Task: estimate the r²SCAN result for Cr₂S₆SnTl₂ [P-31m].
Answer: magnitude of m_s(Cr) with SOC 2.76 μB

Task: estimate the r²SCAN result for B₇ReTb₃ [Cmcm].
Answer: CIELAB lightness 70, redness (a*) -2, b* 4 and metric chroma C*_ab 4